TiV3S8 in P6_3mc by r2SCAN → mean Bader atomic volume of titanium 8.8 Å³, mean Bader atomic volume of vanadium 8.8 Å³, mean Bader atomic volume of sulfur 23.1 Å³
YPdAuSn in F-43m by r2SCAN → mean Bader atomic volume of yttrium 14.3 Å³, mean Bader atomic volume of palladium 21.3 Å³, mean Bader atomic volume of gold 24.0 Å³, mean Bader atomic volume of tin 21.3 Å³
Sc2RuAl in P4/mmm by r2SCAN → mean Bader atomic volume of scandium 11.0 Å³, mean Bader atomic volume of ruthenium 26.7 Å³, mean Bader atomic volume of aluminum 21.9 Å³
Ta3PoI7 in P3m1 by r²SCAN+rVV10 → mean Bader atomic volume of tantalum 16.2 Å³, mean Bader atomic volume of polonium 36.2 Å³, mean Bader atomic volume of iodine 39.1 Å³
Ca2Ag3Sn5 in Cmc2_1 by r2SCAN → mean Bader atomic volume of calcium 15.2 Å³, mean Bader atomic volume of silver 23.7 Å³, mean Bader atomic volume of tin 28.9 Å³
Sr2Ag3InAl4 in P-4m2 by r2SCAN → mean Bader atomic volume of strontium 19.7 Å³, mean Bader atomic volume of silver 30.5 Å³, mean Bader atomic volume of indium 28.8 Å³, mean Bader atomic volume of aluminum 16.5 Å³
Zr2Co3 in Cmce by r2SCAN → mean Bader atomic volume of zirconium 14.6 Å³, mean Bader atomic volume of cobalt 15.9 Å³
TlEuS2 in R-3m by r²SCAN+rVV10 → mean Bader atomic volume of thallium 29.1 Å³, mean Bader atomic volume of europium 18.1 Å³, mean Bader atomic volume of sulfur 29.5 Å³
Hf2CoNi in Fm-3m by r2SCAN → mean Bader atomic volume of hafnium 14.2 Å³, mean Bader atomic volume of cobalt 17.6 Å³, mean Bader atomic volume of nickel 17.4 Å³
Sr3Co2O6 in C2/m by r²SCAN+U → mean Bader atomic volume of strontium 16.1 Å³, mean Bader atomic volume of cobalt 9.0 Å³, mean Bader atomic volume of oxygen 13.9 Å³
NbFeGe in Pnma by r2SCAN → mean Bader atomic volume of niobium 14.8 Å³, mean Bader atomic volume of iron 12.4 Å³, mean Bader atomic volume of germanium 17.0 Å³
RhGeSe in P21 by r2SCAN → mean Bader atomic volume of germanium 16.4 Å³, mean Bader atomic volume of rhodium 16.8 Å³, mean Bader atomic volume of selenium 20.4 Å³
CaAu10Ga2 in Fmmm by r2SCAN → mean Bader atomic volume of calcium 13.9 Å³, mean Bader atomic volume of gold 20.8 Å³, mean Bader atomic volume of gallium 11.7 Å³
HfTi6In5 in Immm by r2SCAN → mean Bader atomic volume of hafnium 20.3 Å³, mean Bader atomic volume of titanium 14.5 Å³, mean Bader atomic volume of indium 25.2 Å³
C12H12N10NiO4S2 in P-1 by r²SCAN+rVV10 → mean Bader atomic volume of nickel 8.8 Å³, mean Bader atomic volume of carbon 8.5 Å³, mean Bader atomic volume of oxygen 17.1 Å³, mean Bader atomic volume of nitrogen 14.2 Å³, mean Bader atomic volume of hydrogen 3.9 Å³, mean Bader atomic volume of sulfur 31.8 Å³
Rb2AgAuCl6 in I4/mmm by r²SCAN+rVV10 → mean Bader atomic volume of rubidium 29.6 Å³, mean Bader atomic volume of silver 16.9 Å³, mean Bader atomic volume of gold 18.2 Å³, mean Bader atomic volume of chlorine 29.9 Å³